Computed values

According to r2SCAN+rVV10, an interstitial sodium atom (Na_i) in orthorhombic antimony selenide (remark: this charge state isn't settled) has a distance from the Na atom to its nearest neighbour, Se (charge -1) of 2.72 Å.